Calculated properties

formula; functional; remark; result
surface reaction SiF2_ads → SiF_ads + F_ads on single-crystal Mo(321); optB88-vdW//rev-vdW-DF2; the same calculation in rev-vdW-DF2 missed its lab check; "activation barrier relative to the adsorbed reactant 0.19 eV; transition-state energy referenced to the vapour-phase reactant -2.68 eV"
surface step SiCl(ads) → Cl(ads) + Si(ads) on NbSi2(10-12) with Si termination; RPBE//rev-vdW-DF2; -; activation barrier relative to the adsorbed reactant 0.83 eV
reaction (Cp)* → cyclo[CCHCHCHCH]* + H* on Ni-terminated δ-Ni2Si(100) (axes b < a < c); rev-vdW-DF2; this method missed its lab check; activation barrier relative to the adsorbed reactant 1.02 eV
surface reaction HCOO_ads → CO2_ads + H_ads on single-crystal Ru(10-15); RPBE//rev-vdW-DF2; -; activation barrier relative to the adsorbed reactant 1.30 eV
the reaction CpH* → (Cp)* + H* on Si-terminated TiSi(210) (axes b < c < a); RPBE//rev-vdW-DF2; "the saddle is mainly another motion than the bond's breaking; the reactant is unbound in this method, so this means little"; activation barrier relative to the adsorbed reactant 0.17 eV
formation of CH3NCH2* and NH2* from CH3N(CH2)NH2* on the Mo/N-terminated (001) facet of β-phase Mo2N; r²SCAN+rVV10//rev-vdW-DF2; the same calculation in rev-vdW-DF2 missed its lab check; activation barrier relative to the adsorbed reactant 0.38 eV
the reaction CH3CHCH2N(CH3)CH3* → CH3CHCHN(CH3)CH3* + H* on Al-terminated θ-CuAl2(001); rev-vdW-DF2; this method missed its lab check; activation barrier relative to the adsorbed reactant 1.36 eV
splitting of chemisorbed H2O into adsorbed OH and a hydrogen adatom on Al-terminated Al3Ti(110); optB88-vdW//rev-vdW-DF2; the same calculation in rev-vdW-DF2 missed its lab check; "activation barrier relative to the adsorbed reactant 0.55 eV; transition-state energy referenced to the vapour-phase reactant 0.04 eV"